Computed values

1. half-Heusler MnIrSb (F-43m): r²SCAN volumetric mass density 10.72 g/cc, decomposition energy (negative if stable) 28 meV per atom, atomization energy per atom 4.69 eV atom⁻¹, DOS at E_F 0.52 per eV per atom